Calculated properties

Ca6Sn2NF (Fm-3m) / r2SCAN+SOC / V/N 23 Å3/atom
LaZnGe (I-4m2) / PBEsol / V/N 22 Å3/atom